In4Zr5Hf [P4/mmm] | WC (remark: doubtful: it includes the strain energy of another functional's geometry) | formation energy from the elements -0.29 eV atom⁻¹
Pt7Cr [Fm-3m] | HSE06 (remark: doubtful) | formation energy from the elements -0.19 eV atom⁻¹
MoWTa2S8 [P-6m2] | r²SCAN+D3(BJ) | formation energy from the elements -1.12 eV atom⁻¹
AlLa2Mg [P4/mmm] | PET-MAD-S 1.6 (machine-learned potential) (remark: doubtful: it relaxed to a cell whose proportions differ from the given one's by over 8%) | formation energy from the elements -0.27 eV atom⁻¹
Nb2TiB2 [P4/mbm] | PBEsol | formation energy from the elements -0.72 eV atom⁻¹
LiRuO3 [C2/m] | vdW-DF2 (remark: doubtful: it includes the strain energy of another functional's geometry) | formation energy from the elements -1.52 eV atom⁻¹
CrTi4Ge3 [I4/mcm] | PET-OMat-S (machine-learned potential) | formation energy from the elements -0.60 eV atom⁻¹
Ir8La2Ca2As5P3 [Imm2] | PBEsol | formation energy from the elements -0.72 eV atom⁻¹
CuPt5PdCo4Fe [Pm] | PBEsol | formation energy from the elements -0.08 eV atom⁻¹
CaGe2O5 [Pbam] | LDA (remark: doubtful: it includes the strain energy of another functional's geometry) | formation energy from the elements -2.49 eV atom⁻¹
CaPbBi2As2O12 [C2] | PBEsol | formation energy from the elements -1.40 eV atom⁻¹
Ga2Y3Ge2 [C2/m] | HSE06 | formation energy from the elements -0.85 eV atom⁻¹
Ge2Bi3SbTe8 [Pm] | optB88-vdW (remark: doubtful: it includes the strain energy of another functional's geometry) | formation energy from the elements -0.17 eV atom⁻¹
GaAu2Mn [Fm-3m] | WC (remark: doubtful: it includes the strain energy of another functional's geometry) | formation energy from the elements -0.12 eV atom⁻¹
ZnRhTi [Cmcm] | r2SCAN | formation energy from the elements -0.63 eV atom⁻¹
ScVSb [Pnma] | PBEsol | formation energy from the elements -0.56 eV atom⁻¹
CoTa8 [I4/mmm] | PET-OMat-S (machine-learned potential) | formation energy from the elements -0.03 eV atom⁻¹
Sn4NiPd [P4/mmm] | r2SCAN | formation energy from the elements -0.23 eV atom⁻¹
In4SSeTe4 [Cm] | LDA (remark: doubtful: it includes the strain energy of another functional's geometry) | formation energy from the elements -0.30 eV atom⁻¹
MoNbAs2 [Pc] | r2SCAN | formation energy from the elements -0.51 eV atom⁻¹
In4Au4AgPd3 [P3m1] | SevenNet-0 (machine-learned potential) | formation energy from the elements -0.26 eV atom⁻¹
PdPtSe4 [C2/m] | r²SCAN+D3(BJ) | formation energy from the elements -0.36 eV atom⁻¹
Nb2Ta2N5 [Cm] | PBEsol | formation energy from the elements -1.29 eV atom⁻¹
GaInZn2Sr [Imm2] | r²SCAN+D4 | formation energy from the elements -0.38 eV atom⁻¹